SnGe2SiO8 (space group Imm2), -1.5% biaxial strain in the (100) plane by MACE-MPA-0 (machine-learned potential) => energy relative to the unstrained cell 7.790 meV/atom, mean in-plane stress, positive in tension -8.599 GPa
Zn3CrAs2Cl2 (space group Cmm2), +6.75% shear strain between [010] and [001] by MACE-MPA-0 (machine-learned potential) => energy relative to the unstrained cell 7.726 meV/atom, shear stress 1.720 GPa
stannite SnCdCu2Se4, -2.4% biaxial strain in the (001) plane, other dimensions held by DFT-r2SCAN => energy relative to the unstrained cell 12.26 meV/atom, mean in-plane stress, positive in tension -3.521 GPa
NbAlPb2O6 (space group P4/mmm), +3.6% biaxial strain in the (110) plane by DFT-PBEsol => energy relative to the unstrained cell 30.25 meV/atom, mean in-plane stress, positive in tension 10.83 GPa
RuNbO4 (space group Cmmm), +3.6% uniaxial strain along [100], other dimensions held by MACE-MPA-0 (machine-learned potential) => energy relative to the unstrained cell 15.60 meV/atom, uniaxial stress, positive in tension 11.63 GPa
GeTi3O8 (space group P312), -4.5% uniaxial strain along [0001], other dimensions held by DFT-r2SCAN => energy relative to the unstrained cell 12.34 meV/atom, uniaxial stress, positive in tension -3.925 GPa
ordered Sn0.5Si0.5C (space group P-4m2), -1% biaxial strain in the (100) plane by DFT-PBEsol => energy relative to the unstrained cell 3.455 meV/atom, mean in-plane stress, positive in tension -4.246 GPa
cubic SrTiO3 (space group Pm-3m), +1.6% biaxial strain in the (001) plane by DFT (LDA) => energy relative to the unstrained cell 7.114 meV/atom, mean in-plane stress, positive in tension 6.303 GPa
SnCaO2, two-dimensional structure, -1.6% biaxial strain in its plane by PET-OMat-S+D3(BJ) (machine-learned potential) => energy relative to the unstrained cell 3.346 meV/atom, mean in-plane stress, positive in tension -0.891 N/m
LaSrRbTeO6 (space group F-43m), +1.6% biaxial strain in the (111) plane, other dimensions held by PET-OMAD-S (machine-learned potential) (remark: doubtful: the cells may differ in a second way, such as a distortion that only some of them made, so their differences needn't come from the stated change) => energy relative to the unstrained cell -8.192 meV/atom, mean in-plane stress, positive in tension 1.838 GPa
Ge5Si3 (space group Cm), +3% biaxial strain in the (001) plane by GFN1-xTB (tight binding) => energy relative to the unstrained cell 15.63 meV/atom, mean in-plane stress, positive in tension 3.404 GPa
K6Si2O7 (space group P2_1/c), +1.6% uniaxial strain along [010] by PET-OMAD-S (machine-learned potential) => energy relative to the unstrained cell 0.756 meV/atom, uniaxial stress, positive in tension 0.867 GPa
WTe2, two-dimensional structure, -0.5% biaxial strain in its plane by DFT-r2SCAN => energy relative to the unstrained cell 0.687 meV/atom, mean in-plane stress, positive in tension -0.564 N/m
Ta2O5 (space group Cmmm), +1% biaxial strain in the (001) plane by PET-OMat-S+D3(BJ) (machine-learned potential) => energy relative to the unstrained cell 4.868 meV/atom, mean in-plane stress, positive in tension 5.420 GPa
Zr2Ba3S7 (space group I4/mmm), -2.4% biaxial strain in the (001) plane by PET-MAD-S 1.6 (machine-learned potential) => energy relative to the unstrained cell 14.50 meV/atom, mean in-plane stress, positive in tension -3.793 GPa
ordered Sc0.5In0.5N (space group P4/mmm), -3% uniaxial strain along [110] by PW91 => energy relative to the unstrained cell 9.379 meV/atom, uniaxial stress, positive in tension -8.369 GPa
monoclinic Li2SO4, -2.25% uniaxial strain along [010] by DFT-PBEsol => energy relative to the unstrained cell 0.993 meV/atom, uniaxial stress, positive in tension -1.160 GPa
ordered Sn0.25Ge0.75Te (space group Pm), +3% biaxial strain in the (001) plane, other dimensions held by rev-vdW-DF2 => energy relative to the unstrained cell 11.68 meV/atom, mean in-plane stress, positive in tension 2.072 GPa
ordered SnS0.5Se1.5 (space group C2/m), +1% biaxial strain in the (100) plane by PBE+D3(BJ) => energy relative to the unstrained cell 1.801 meV/atom, mean in-plane stress, positive in tension 1.136 GPa
spinel In2CdO4, +1.6% biaxial strain in the (001) plane by SevenNet-l3i5 (machine-learned potential) => energy relative to the unstrained cell 3.184 meV/atom, mean in-plane stress, positive in tension 2.179 GPa
ordered Ge0.75Si0.25 (space group R3m), +2.4% biaxial strain in the (11-20) plane, other dimensions held by SevenNet-0 (machine-learned potential) => energy relative to the unstrained cell 10.20 meV/atom, mean in-plane stress, positive in tension 2.832 GPa
VBiC2 (space group P6_3mc), +2.4% biaxial strain in the (0001) plane by PBE+D3(BJ) => energy relative to the unstrained cell 14.79 meV/atom, mean in-plane stress, positive in tension 5.742 GPa
MgSiO3 (space group C2/m), +3% biaxial strain in the (100) plane by DFT (LDA) (remark: doubtful) => energy relative to the unstrained cell 18.41 meV/atom
TaLuO4 (space group P2/c), -1.5% uniaxial strain along [100] by MACE-MPA-0 (machine-learned potential) => energy relative to the unstrained cell 1.428 meV/atom, uniaxial stress, positive in tension -2.349 GPa
BaCaMg2Zn2 (space group Amm2), +2% biaxial strain in the (100) plane, other dimensions held by MACE-MPA-0 (machine-learned potential) => energy relative to the unstrained cell 3.946 meV/atom, mean in-plane stress, positive in tension 1.142 GPa
RuCa2O4 (space group Cmce), -1.5% uniaxial strain along [010] by SevenNet-0 (machine-learned potential) => energy relative to the unstrained cell 0.695 meV/atom, uniaxial stress, positive in tension -1.157 GPa
ordered Ga0.2Al0.8P0.4Sb0.6 (space group R3m), -0.75% biaxial strain in the (10-10) plane by PET-MAD-S 1.6 (machine-learned potential) => energy relative to the unstrained cell 1.184 meV/atom, mean in-plane stress, positive in tension -0.969 GPa
ordered GaP0.5As0.5 (space group Cm), -3% biaxial strain in the (100) plane by MACE-MPA-0 (machine-learned potential) => energy relative to the unstrained cell 19.45 meV/atom, mean in-plane stress, positive in tension -4.744 GPa
NiPtCoW (space group Pmmm), -0.8% biaxial strain in the (001) plane by MACE-MPA-0 (machine-learned potential) => energy relative to the unstrained cell 2.219 meV/atom, mean in-plane stress, positive in tension -3.429 GPa
Ga2AlAs3 (space group Imm2), +1.5% biaxial strain in the (001) plane, other dimensions held by DFT-PBE => energy relative to the unstrained cell 4.675 meV/atom, mean in-plane stress, positive in tension 2.019 GPa
Si2N2O (space group Cmc21), +2.4% uniaxial strain along [100], other dimensions held by PET-MAD-S 1.6+D3(BJ) (machine-learned potential) => energy relative to the unstrained cell 6.436 meV/atom, uniaxial stress, positive in tension 7.373 GPa
Al2NP (space group P3m1), -0.75% biaxial strain in the (10-10) plane by DFT-PBE => energy relative to the unstrained cell 1.273 meV/atom, mean in-plane stress, positive in tension -1.792 GPa